Simulation summary

[r2SCAN ΔSCF] monoclinic HfO2 (P21/c), Mg on Hf's site next to S on O's site, charge 0, on the O site with 3 Hf at 2.04 to 2.14 Å, atom: Mg with 6 O at 1.96 to 2.39 Å and 1 S at 2.66 Å, part of the defect (remark: such values missed their lab check, which had only other elements; the frozen core may make Mg's shifts 10 to 20% too large): Mg 2p XPS chemical shift vs. Mg on the Hf site (q = -2) = 0.78 eV, initial-state contribution to the Mg 2p core-level shift relative to substitutional Mg on the Hf site in charge state -2 = 0.83 eV, final-state screening term in ΔEB(Mg 2p) relative to Mg_Hf(q = -2) = -0.05 eV